Sc₆SnBi₂Te₃ (C2/m) | r2SCAN+rVV10 | DOS at the Fermi level (SOC included) 0.40 per eV per atom
ScTi₂Ta (P4/mmm) | r²SCAN | calculated Eg^SOC 0.00 eV
KCeS₂ (R3̄m) | r2SCAN+rVV10 | ratio of bulk modulus to shear modulus 1.61 | longitudinal sound velocity vL 4.66 km/s | transverse acoustic velocity 2.71 km/s | Debye sound velocity vD 3.01 km/s | θD 295 K | glass limit of κ_lat 0.61 W/m-K
Nb₂V₂C₃ (C2/m) | r²SCAN | interband imaginary permittivity ε″ at 0.5 eV 57 | interband imaginary permittivity ε″ at 0.75 eV 35 | interband imaginary permittivity ε″ at 1 eV 28 | interband imaginary permittivity ε″ at 1.25 eV 25 | interband imaginary permittivity ε″ at 1.5 eV 24 | interband imaginary permittivity ε″ at 2 eV 23
ZrTi₃C₂Sb₂ (P3m1) | r²SCAN | ωp 4.67 eV | RMS Fermi velocity 4.57 ×10⁵ m/s | product of electrical resistivity ρ and carrier mean free path λ 10.8 ×10⁻¹⁶ Ω m² | minimum plasma frequency 3.44 eV | ωp,max 5.18 eV | resistivity scaling figure of merit ρλ for the best axis 8.71 ×10⁻¹⁶ Ω m²
MgMo₂O₇ (P2₁/c) | r²SCAN | energy offset between the first and second valence bands 0.00 eV
Hf4SnGe (P4/mcc) | r²SCAN | absorption cross section per particle volume (C_abs/V) for a small sphere immersed in water, 400 to 700 nm 14 μm²/μm³ | absorption cross section per particle volume (C_abs/V) for a small sphere immersed in water, 700 to 1350 nm 5.8 μm²/μm³
FeCoGaAl (I4̄m2) | r²SCAN | EFG tensor eigenvalue Vzz for Ga -1.46 ×10²¹ V/m² | EFG asymmetry parameter η at the Ga site 0.00 | absolute value of eQV_zz/h at the gallium nucleus 6.04 MHz | position of the highest-frequency peak in the gallium NQR spectrum 3.02 MHz | EFG tensor eigenvalue Vzz for Al -0.84 ×10²¹ V/m² | EFG asymmetry parameter η at the Al site 0.00
Sc₆SiS₅ (C2/m) | r²SCAN | interband imaginary permittivity ε″ at 3 eV 6.4 | interband imaginary permittivity ε″ at 5 eV 5.6
CuZn₂F₈ (C2/m) | r²SCAN | G 28.2 GPa | Young's modulus E 75.5 GPa | Poisson's ratio (μ) 0.34 | D_calc 4.67 g cm⁻³ | inverse volume compressibility 72.7 GPa | universal anisotropy 2.4
La₂Cu₃Zn₂ (C2/m) | r²SCAN | CIELAB lightness L* 82 | CIELAB red-green coordinate a* 0.00 | color parameter b* 5 | CIELAB chroma 5
Cs2Cu2IrO6 (R-3m) | r2SCAN+U | free-carrier plasma energy without interband screening 2.02 eV | smallest eigenvalue of the unscreened plasma frequency tensor 0.51 eV | first (lowest) plasmon energy 2.81 eV | transparency bandwidth above the plasmon resonance 0.00 eV | solar-weighted absorptance of an optically thick sample 57 % | light transmittance τv of a 10 nm layer 67 %
Ca3Ni6PtC2 (R-3m) | r²SCAN | mean atomic volume 13 A^3/atom
Nb₃Rh₂Pt (P4/mmm) | r²SCAN | bulk modulus 241 GPa
Nb₄Co₅Bi₅ (I4̄) | r²SCAN | ratio of bulk modulus to shear modulus 2.01 | longitudinal sound velocity vL 4.63 km/s | transverse acoustic velocity 2.53 km/s | Debye sound velocity vD 2.82 km/s | θD 313 K | glass limit of κ_lat 0.75 W/m-K
LaCo₆Ga₆ (Immm) | r²SCAN | number of 4s electrons per gallium atom in filled states 1.1 | centre of gravity of the occupied Ga 4s states with respect to the Fermi energy -6.71 eV | number of 4p electrons per gallium atom in filled states 2.3 | centre of gravity of the occupied Ga 4p states with respect to the Fermi energy -3.86 eV